DFT results

1. Mg2Cd2ZnSe5 (Imm2, No. 44): r²SCAN hole eff. mass (directional harmonic avg.) 0.432 m_e
2. Y3PTe2 (P-3m1, No. 164): r²SCAN theoretical density 5.648 g/cm³, mean nearest-neighbor separation 2.937 angstrom, a-axis lattice constant 4.189 angstrom, c lattice constant 10.70 angstrom, average Te-site bond length (6 nearest neighbors) 3.113 angstrom
3. YMn2Si2 (I4/mmm, No. 139), keeping the ScMn2Si2 lattice: r²SCAN (remark: doubtful; without LO-TO splitting) highest-frequency Γ mode without LO–TO splitting 411 1/cm
4. NiAs-type TiAs (P63/mmc), +4.5% shear strain between [11-20] and [1-100]: MACE-MPA-0 (machine-learned potential) strain energy 8.151 meV/atom, shear component of the stress tensor 3.128 GPa
5. TiPt3 (I4/mmm): HSE06 average DOS within approximately ±0.2 eV of the Fermi level 0.370 states/eV per atom, average Fermi velocity 5.070 10⁵ m/s
6. Ba2CdH6 (P-3m1): PBEsol calculated direct gap E_g,dir 1.296 eV
7. SnGe3S2Se2 (R3m, No. 160), -0.5% biaxial strain parallel to (0001): PBEsol (remark: without LO-TO splitting) highest-frequency Γ mode without LO–TO splitting 251 1/cm
8. RhIn2 (Cmc21), +1.5% uniaxial strain along [001]: r²SCAN wavenumber of the lowest-lying optical phonon at the Brillouin zone centre (negative if imaginary) 32.58 1/cm
9. Ni4LiSb (C2/m, No. 12): r²SCAN theoretical density 8.368 g/cm³, mean nearest-neighbor separation 2.498 angstrom, a-axis lattice constant 3.756 angstrom, lattice constant b 10.25 angstrom, c lattice constant 3.746 angstrom, β (conventional cell) 90.02 degrees
10. In2PbCl6 (R3): vdW-DF3-opt2 calculated VBM–CBM gap 2.49 eV
11. Sr2CuAg3Te4 (C222, No. 21): WC m_e* 0.23 m_e
12. Cs3NbSeTe3 (R3m, No. 160): HSE06 calculated direct gap E_g,dir 2.125 eV